Calculated properties

With LC-ωPBE-D3(BJ)/SMD//B3LYP-D4, we obtain for Si-O bond breaking by HF₂⁻(aq) in SiO₂ modeled as a SiF₃-OSi(OH)₂F cluster (3 further explicit waters, etchant at 1 mol/L, associative path) (remark: this method missed its lab check; in ωB97M-V/SMD it lies below a neighboring minimum, so is no barrier from that side) a ΔG(separated reactants → H-transfer TS3) at 25 °C of -44.6 kJ/mol. Calculations on an In atom (bonded to 6 O; 3.94 Å from the defect) at interstitial H (charge -1; as H on metal; nearest metals Ga at 1.6 Å, In at 2.1 Å, Ga at 2.9 Å, Ga at 3.3 Å and Ga at 3.7 Å) in amorphous mixed oxide of indium, gallium and zinc in the atomic proportions 2:1:1 with DFT (r2SCAN) (remark: not checked against measurements; a learned potential made the glass; usually not the lowest form at this charge; includes a lasting rearrangement of the glass; without the cell's charged background, about 0.2 eV higher per unit of positive charge; with the core hole its sign may differ) yield an initial-state contribution to the In 1s binding energy shift from the average over In atoms in the defect-free film of -0.04 eV and an initial-state indium 1s core-electron binding energy minus that of the same atom without the defect of -0.09 eV. With HSE06-D3(BJ)//r2SCAN+rVV10, we obtain for the reaction [C2H3O2]* + Ru(cymene)(chd) → [C2H3O2]Ru(cymene)* + chd (Ru(cymene)(chd) = (1,3-cyclohexadiene)(p-cymene)ruthenium) at a full inhibitor layer of acetic acid (bound by AcOH + OH* → C2H3O2* + H2O; 3.4 per nm²) on amorphous SiO₂ with 4.1 OH/nm² (1.45 nm² cell) (remark: not checked against measurements; from a constrained structure, not a true saddle; one patch of a glass that a learned potential made; the products lie above the transition state; the slab has a lower form) a transition-state energy relative to the separated reactants of 2.34 eV. With DFT (r2SCAN), we obtain for a defect pair of a substitutional silicon impurity at the aluminum site and interstitial hydrogen in sapphire (Al₂O₃) (charge 0, atom: Si with 1 H at 1.39 Å and 5 O at 1.75 to 1.95 Å, part of the defect) a Si Bader charge q (ground state) of 3.05 e. With harmonic transition-state theory on optB88-vdW//rev-vdW-DF2, we obtain for the reaction TiCpN* → Ti(Cp)* + N* on N/Ti-terminated TiN(100) (remark: the same calculation in rev-vdW-DF2 missed its lab check on barriers) a log10 of the rate constant of the forward reaction in s⁻¹ at 200 °C of -18.1, a log10 of the rate constant of the forward reaction in s⁻¹ at 300 °C of -12.6, a log10 of the rate constant of the forward reaction in s⁻¹ at 400 °C of -8.6 and a log10(k_rev/s⁻¹) at 300 °C, per site at unit coverages of 11.9. Calculations on CH₂CCH₂ on Cu(111) with detailed balance with unit sticking on r2SCAN+rVV10//rev-vdW-DF2 (remark: the same calculation in rev-vdW-DF2 missed its lab check on binding energies) yield a log10(kd/s⁻¹) for desorption at 200 °C of 6.8, a log10(kd/s⁻¹) for desorption at 300 °C of 8.5 and a log10(kd/s⁻¹) for desorption at 400 °C of 9.7. With DFT (r2SCAN), we obtain for an O atom (neighbours Ga at 1.89 Å (which has 4 O), Zn at 1.97 Å (4 O), Ga at 2.01 Å (5 O), In at 2.23 Å (5 O); 3.13 Å from the defect) at an O vacancy (charge +2; the missing O was bonded to 2 In and 1 Zn; nearest metals In at 2.2 Å, In at 2.5 Å, Zn at 2.7 Å, Ga at 3.4 Å and Ga at 3.5 Å) in amorphous mixed oxide of indium, gallium and zinc in the atomic proportions 1:3:2 (remark: such values missed their lab check; a learned potential made the glass; includes a lasting rearrangement of the glass) a ¹⁷O NMR quadrupolar coupling parameter C_Q of -1.90 MHz and an EFG asymmetry parameter η of 0.61. Calculations on the CsCl-type IrAl(110) / 4 atomic planes of bcc Ta(110) / CsCl-type IrAl(110) junction (listed from the bottom up, matched at 4:6:4 surface cells, strained by up to 3.1%, each crystal's close-packed rows turned from the last one's by 16° then 16°) with PBEsol + Landauer transport (remark: the same calculation in r2SCAN missed its lab check on sharp joins of pure metals; an idealized interface) yield a resistance-area product of 10.6 fΩ m², a mean electron reflectance of 78.3 % and an area-normalized Landauer conductance of 0.07386 ×10¹⁵ S/m². With rev-vdW-DF2, we obtain for SiZr₃ in P4₂/n, tetragonal (remark: not checked against measurements) a ΔfG at T = 200 °C within the harmonic approximation of -0.560 eV atom⁻¹, a ΔfG at T = 300 °C within the harmonic approximation of -0.558 eV atom⁻¹ and a ΔfG at T = 400 °C within the harmonic approximation of -0.556 eV atom⁻¹. Calculations on a defect pair of a substitutional carbon impurity at the nitrogen site and a substitutional phosphorus impurity at the silicon site in β-N₄Si₃ (charge 0, on the N site with 3 Si at 1.73 to 1.74 Å, atom: N with 1 P at 1.69 Å and 2 Si at 1.76 to 1.78 Å, 1.7 Å from the defect) with PBEsol ΔSCF on r2SCAN geometries (remark: such values missed their lab check) yield a N 1s core-level shift relative to the same site in the perfect crystal of 0.60 eV and a N 1s XPS chemical shift vs. the mean of all nitrogen sites in the defect-free crystal of 0.69 eV. Calculations on a Zn atom (bonded to 3 O; 3.74 Å from the defect) at interstitial H (charge -1; as H on metal; nearest metals Ga at 1.7 Å, Zn at 1.8 Å, Ga at 2.2 Å, Ga at 2.6 Å and In at 3.5 Å) in amorphous mixed oxide of indium, gallium and zinc in the atomic proportions 1:3:6 with DFT (r2SCAN) (remark: not checked against measurements; a learned potential made the glass; usually not the lowest form at this charge; without the cell's charged background, about 0.2 eV higher per unit of positive charge; with the core hole its sign may differ) yield an initial-state contribution to the Zn 1s binding energy shift from the average over Zn atoms in the defect-free film of 0.22 eV and an initial-state zinc 1s core-electron binding energy minus that of the same atom without the defect of -0.06 eV. Calculations on a surface Al atom (bonded to H and 3 N; 0.1 Å above the adsorbate-free surface's top heavy atom) beside reacted H2 (split into H (on N) and H (on Al)) on clean (101̄0) surface of AlN (coverage 1.08 per nm²) with PBEsol ΔSCF on r2SCAN+rVV10 geometries (remark: its lab check passed, but had no case like this; other products may be lower) yield an Al 2p3/2 CLS relative to the substrate component of -0.26 eV.